Calculated properties

* InGaZnO4 (amorphous, quench rate = 3 K/ps), Zn atom (neighbours O at 1.90, 1.93 and 1.96 Å; H at 1.73 Å; nearest metal In at 3.04 Å; 1.73 Å from the defect) at interstitial H (charge -1; as H on metal; nearest metals Zn at 1.7 Å, In at 1.8 Å, In at 2.8 Å, Ga at 3.3 Å and Zn at 3.5 Å): r2SCAN (remark: such values missed their lab check; a learned potential made the glass; usually not the lowest form at this charge; the sign means little, as η is near 1) ⁶⁷Zn NQCC (C_Q) 22.5 MHz, asymmetry parameter η of the electric field gradient tensor 0.88
* methylated amorphous SiO2 with 2.8 × 10¹⁴ Si-CH3/cm² and 1.4 × 10¹⁴ OH/cm² (SiOCH model), (cyclopentadienyl)tris(dimethylamido)hafnium adsorbed, 1.45 nm² supercell: transition-state theory on HSE06-D3(BJ)//r2SCAN+rVV10 (remark: not checked against measurements; one patch of a glass that a learned potential made; the slab may have a lower form) Arrhenius activation energy of molecular desorption at 250 °C 1.00 eV, log10 of the molecular desorption rate constant in s⁻¹ at 150 °C 7.7, log10 of the molecular desorption rate constant in s⁻¹ at 250 °C 10.0, log10 of the molecular desorption rate constant in s⁻¹ at 350 °C 11.5, log10 of the molecular desorption rate constant in s⁻¹ at 450 °C 12.6